| Compound | Space group | System | Functional | Remark | Result |
|---|---|---|---|---|---|
| zinc-blende Ge₀.₅Si₀.₅ | F4̄3m | iron dopant on a silicon site, optimal growth conditions for forming the defect | r2SCAN with HSE06 band edges | further charges may be stable | E_f(q = 0, EF = E_VBM) 2.81 eV; E_f(q = -1, EF = E_VBM) 3.49 eV; E_f(q = -2, EF = E_VBM) 4.63 eV |
| RbLuO2 | R-3m | Ba on Rb's site, in the growth that favours it most | r2SCAN with HSE06 band edges | further charges may be stable | E_f(q = +1, EF = E_VBM) -2.46 eV |
| brownmillerite Sr₂In₂O₅ | Ima2 | lanthanum dopant on a strontium site, optimal growth conditions for forming the defect | r2SCAN with HSE06 band edges | - | E_f(q = +1, EF = E_VBM) -1.81 eV; E_f(q = 0, EF = E_VBM) 0.47 eV |
| calcium indium sulfide | Cccm | indium vacancy, optimal growth conditions for forming the defect | r2SCAN with HSE06 band edges | - | E_f(q = +3, EF = E_VBM) -0.49 eV; E_f(q = +2, EF = E_VBM) -0.20 eV; E_f(q = +1, EF = E_VBM) 0.66 eV; E_f(q = 0, EF = E_VBM) 2.62 eV; E_f(q = -1, EF = E_VBM) 3.66 eV; E_f(q = -2, EF = E_VBM) 5.18 eV |
| chalcopyrite cadmium germanium phosphide | - | germanium interstitial, optimal growth conditions for forming the defect | r2SCAN with HSE06 band edges | further charges may be stable | E_f(q = +3, EF = E_VBM) 2.11 eV; E_f(q = +2, EF = E_VBM) 1.84 eV; E_f(q = +1, EF = E_VBM) 2.58 eV; E_f(q = 0, EF = E_VBM) 3.39 eV |
| Mg2CdZnO4 | I-42m | Mg on Zn's site, in the growth that favours it most | r2SCAN with HSE06 band edges | - | E_f(q = 0, EF = E_VBM) 0.18 eV |
| Cu₂HgGeSe₂S₂ | C2 | sulfur vacancy, optimal growth conditions for forming the defect | r2SCAN with HSE06 band edges | - | E_f(q = 0, EF = E_VBM) 0.85 eV; E_f(q = -2, EF = E_VBM) 2.86 eV |
| Rb₂Hg₃S₄ | Ibam | lithium dopant on a mercury site, Wyckoff site 4a, (x, y, z) = (0, 0, 0.25), atomic chemical potentials minimizing the defect formation energy | r2SCAN+rVV10 with HSE06 band edges | - | E_f(q = +1, EF = E_VBM) -0.15 eV; E_f(q = -1, EF = E_VBM) 1.47 eV |
| zirconium(IV) sulfide | R3̄m | aluminum dopant on a zirconium site, optimal growth conditions for forming the defect | r2SCAN+rVV10 with HSE06 band edges | further charges may be stable | E_f(q = +1, EF = E_VBM) 1.38 eV; E_f(q = -1, EF = E_VBM) 1.96 eV |
| BaSr₂F₆ | I4/mmm | strontium interstitial, optimal growth conditions for forming the defect | r2SCAN with HSE06 band edges | further charges may be stable | E_f(q = +2, EF = E_VBM) -11.16 eV |
| sodium silicide | C2/c | gallium dopant on a silicon site, 8f position, fractional coordinates 0.06, 0.2, 0.69, synthesis conditions most favouring the defect | r2SCAN with HSE06 band edges | - | E_f(q = +1, EF = E_VBM) 0.49 eV; E_f(q = 0, EF = E_VBM) 0.77 eV; E_f(q = -1, EF = E_VBM) 1.46 eV |
| strontium thioaluminate | Fddd | sulfur interstitial, optimal growth conditions for forming the defect | r2SCAN with HSE06 band edges | - | E_f(q = +2, EF = E_VBM) -0.28 eV; E_f(q = +1, EF = E_VBM) 0.28 eV; E_f(q = 0, EF = E_VBM) 1.01 eV; E_f(q = -1, EF = E_VBM) 4.04 eV; E_f(q = -2, EF = E_VBM) 6.21 eV |